DFT results

formula & symmetry & system & theory & ⟨v$_{F}$⟩ [×10⁵ m/s] \\
\hline
tetragonal BaIr$_{2}$B$_{2}$ & #139 & r2SCAN-optimized geometry & HSE & 6.72 \\